First-principles data

Compound	Space group	Case	Theory	Remark	Specific surface energy [J m-2]
trigonal Ga2In4Pt3Cs (0001) surface	P3m1	-	r²SCAN+rVV10	-	0.43
cubic Ac2Ce2O7 (110) surface	Fd-3m	-	r²SCAN+rVV10	-	1.17
Ni6SnSb	Pmm2	(121) surface, no spin	r2SCAN	-	1.61
tetragonal SnAl2MgN4 (101) surface	P-42_1c	-	r2SCAN	may be polar	2.10
Y2Pd6B	P4/mmm	(112) surface	r2SCAN	-	1.32
tetragonal Al2In2Ni3 (001) surface	I4/mmm	spin-paired calculation	r2SCAN	-	0.48
monoclinic AlPt3Fe2 (001) surface	P2_1/m	-	r2SCAN	-	1.66
rhombohedral Zn3Be14Cu6Sc6 (10-14) surface	R-3m	-	r2SCAN	-	1.97
rhombohedral TlAg6Pd12 (21-31) surface	R-3	-	r2SCAN	-	1.38
cubic Al2Rh (110) surface	Fm-3m	-	r2SCAN	-	1.47
trigonal Al3SbTe6 (20-21) surface	P-31c	-	r2SCAN	-	0.21
tetragonal V2ThSi2N (001) surface	P4/mmm	-	r2SCAN	-	1.79
cubic NbAlBa2O6 (100) surface	Fm-3m	-	r2SCAN	-	1.27
FeAl3	P42/mnm	(110) surface, no spin	r2SCAN	-	1.98
hexagonal NbRaO3 (11-20) surface	P6_3/mmc	-	r²SCAN+rVV10	-	1.47
triclinic Zr3Hf4SbO16 (032) surface	P1	-	r2SCAN	may be polar	1.25
monoclinic Sn5Al12CdO24 (10-1) surface	Pm	-	r2SCAN	may be polar	1.07
triclinic Sn3CdO7 (-143) surface	P-1	-	r2SCAN	-	1.17
hexagonal Nb4Ta4Ge3C6 (0001) surface	P-6m2	-	r2SCAN	-	0.98
monoclinic Ba5Ge2N6 (11-1) surface	C2/c	-	r²SCAN+rVV10	-	0.72
NaCl-type SrS (100) surface	-	-	r²SCAN+rVV10	-	0.57
FeRuIrGe	P4/nmm	(112) surface	r2SCAN	-	1.71
BaCuGe	C2/m	(310) surface	r2SCAN	perhaps lowered by a distortion	0.73
BaNiP	P63/mmc	(11-21) surface, no spin	r2SCAN	-	0.67